Computed values

Calculations on the band of the umbrella of CH3 bonded to Si (3 modes per cell) at the reacting site after the step O-H* + SiMe3(OEt) → O-SiMe3* + EtOH on a-SiO2 surface at a coverage of 4.1 OH/nm² (cell area 1.5 nm²) with r²SCAN+rVV10 (remark: such values missed their lab check in r2SCAN+rVV10; one small patch, and a learned potential made the glass; the product may have lower forms) yield a lowest harmonic frequency in the band of 1271 1/cm and a maximum harmonic wavenumber among the band's modes of 1279 1/cm.
With r²SCAN+rVV10, we obtain for the band of the bend of SiH bonded to Ge and two Si (2 modes per cell) at the reacting site before the step H* + H* → H2(g) (at the two atoms of one dimer (Si-H and Ge-H)) on otherwise clean Si(001)-2×1 (2.4 nm² cell) a lowest harmonic frequency in the band of 607 1/cm and a maximum harmonic wavenumber among the band's modes of 627 1/cm.
With r²SCAN+rVV10, we obtain for the band of the bend of OH bonded to three La (mixed with the bend of OH bonded to two La; the 5th highest in wavenumber of 6 such; 6 modes per cell) on hydroxylated hexagonal La2O3(0001), with 10.0 OH per nm² (1.2 nm² cell) (remark: such values missed their lab check in r2SCAN+rVV10; one of several forms of this termination) a lowest harmonic frequency in the band of 463 1/cm, a maximum harmonic wavenumber among the band's modes of 557 1/cm, a harmonic vibrational frequency for an electric field normal to the surface of 522 1/cm and a harmonic IR band position for light polarized parallel to the surface of 515 1/cm.
With r²SCAN+rVV10, we obtain for the band of the bend of OH bonded to two Al (mixed with the rock of CH3 bonded to Si; the 3rd highest in wavenumber of 3 such; 2 modes per cell) at the reacting site after the step O-H* + SiMe3Cl → O-SiMe3* + HCl on hydroxylated (0001) surface of α-Al2O3 at a bridging OH coverage of 15.3 nm⁻² (cell area 1.4 nm²) (remark: such values missed their lab check in r2SCAN+rVV10; the product may have lower forms) a lowest harmonic frequency in the band of 782 1/cm, a maximum harmonic wavenumber among the band's modes of 806 1/cm, a harmonic vibrational frequency for an electric field normal to the surface of 783 1/cm and a harmonic IR band position for light polarized parallel to the surface of 793 1/cm.
Calculations on the band of the bend of NH bonded to three Al (the higher in wavenumber of 2 such; 2 modes per cell) at the reacting site before the step N-H* + SiMe3(NMe2) → N-SiMe3* + HNMe2 on AlN(10-10) slab with a single H adsorbed on every top-layer N and a single NH2 on every top-layer Al (cell area 0.9 nm²) with r²SCAN+rVV10 yield a lowest harmonic frequency in the band of 982 1/cm and a maximum harmonic wavenumber among the band's modes of 1014 1/cm.
Calculations on the band of the rock of CH3 bonded to N (mixed with the antisymmetric deformation of CH3 bonded to N; the highest in wavenumber of 4 such; 4 modes per cell) at the reacting site after the step Hf(NMe2)4 → Hf(NMe2)3* + NMe2* on adsorbate-free Ru(0001) (cell area 1.0 nm²) with r²SCAN+rVV10 (remark: such values missed their lab check in r2SCAN+rVV10; the product may have lower forms) yield a lowest harmonic frequency in the band of 1201 1/cm and a maximum harmonic wavenumber among the band's modes of 1269 1/cm.
With r²SCAN+rVV10, we obtain for the band of the N-H stretch of hydrogen-bonded NH bonded to two Si (2 modes per cell) at the reacting site after the step N-H* + SiMe2(NMe2)2 → N-SiMe2(NMe2)* + HNMe2 on β-Si3N4(0001) with 6.0 NH2 and 6.0 NH per nm² (1.5 nm² cell) (remark: such values missed their lab check in r2SCAN+rVV10; the product may have lower forms) a lowest harmonic frequency in the band of 3320 1/cm, a maximum harmonic wavenumber among the band's modes of 3347 1/cm, a harmonic vibrational frequency for an electric field normal to the surface of 3332 1/cm and a harmonic IR band position for light polarized parallel to the surface of 3326 1/cm.
Calculations on the band of the antisymmetric Ge-H stretch of GeH3 bonded to Ge (2 modes per cell) at the reacting site before the step GeH3* → GeH* + H2(g) (at two bonded surface atoms (Ge-GeH3 and Ge-H)) on otherwise H-covered Ge(110) (1.4 nm² cell) with r²SCAN+rVV10 yield a lowest harmonic frequency in the band of 2131 1/cm and a maximum harmonic wavenumber among the band's modes of 2158 1/cm.
Calculations on the band of the bend of OH bonded to three In (the higher in wavenumber of 2 such; 3 modes per cell) at the reacting site before the step O-H* + HfCl4 → O-HfCl3* + HCl on hydroxylated bixbyite In2O3(111), with 3.4 bridging OH per nm² (1.8 nm² cell) with r²SCAN+rVV10 (remark: such values missed their lab check in r2SCAN+rVV10) yield a lowest harmonic frequency in the band of 641 1/cm and a maximum harmonic wavenumber among the band's modes of 669 1/cm.